With DFT-LDA, we obtain for Nb2AlYO8 (#5) (remark: doubtful: it includes the strain energy of another functional's geometry) a formation energy of -3.30 eV per atom.